Within rev-vdW-DF2, AlH3(N(CH3)3) adsorbed on Al-terminated RuAl(100) precovered with 1.9 dmbd per nm² (1.61 nm² cell, dmbd: 2,3-dimethylbutadiene) is found to have a net Bader charge on the adsorbate of -0.58 e, a work function change on adsorption of -0.48 eV and a highest harmonic wavenumber of the adsorbate of 3062 cm-1.
Within rev-vdW-DF2, cyclo[CCCH$_{2}$CH$_{2}$CCCH$_{2}$CH$_{2}$](ads) on Ir(100) is found to have a net Bader charge on the adsorbate of -0.60 e, a work function change on adsorption (one adsorbate per 1.19 nm²) of -0.92 eV and a highest harmonic wavenumber of the adsorbate of 3011 cm-1.
Ru(acac)3 adsorbed on hydroxylated anatase TiO2(001), with 4.7 terminal OH per nm² (coverage 0.39 per nm², intact) was studied in r²SCAN+rVV10 (remark: the gap nearly closes, so it's sensitive to the cell and method; the real surface's reconstruction is left out), where its net Bader charge on the adsorbate equals 0.09 e, its vacuum level shift on adsorption equals -0.69 eV and its magnitude of the adsorbate's Hirshfeld spin moment equals 1.00 μB.
Within rev-vdW-DF2, BH$_{3}$ on Rh(111) with 11.9 preadsorbed F atoms per nm² (1.01 nm² cell) is found to have a net Bader charge on the adsorbate of 0.24 e, a work function change on adsorption of -0.38 eV and a highest harmonic wavenumber of the adsorbate of 2534 cm-1.
ZrCl$_{4}$ adsorbed on unpassivated 4H-SiC(11-20) (coverage 0.93 per nm², intact) was studied in r²SCAN+rVV10, where its net Bader charge on the adsorbate equals -0.35 e and its vacuum level shift on adsorption equals -0.16 eV.
Within r²SCAN+rVV10, O$_{2}$ adsorbate on an InP(100)-(2×2) slab ending in P dimers that each hold one H atom (coverage 0.72 per nm², intact) (remark: a bond of the surface opens) is found to have a net Bader charge on the adsorbate of -1.54 e, a vacuum level shift on adsorption of 0.00 eV and a magnitude of the adsorbate's Hirshfeld spin moment of 0.00 μB.
Cp2Mg on the clean Ta(110) surface (coverage 0.81 per nm², intact) was studied in r²SCAN+rVV10 (remark: partly dissociated, with a bond stretched by over 18%; at best metastable, as a reacted form is lower in r2SCAN+rVV10), where its net Bader charge on the adsorbate equals -2.22 e and its work function change on adsorption equals -1.54 eV.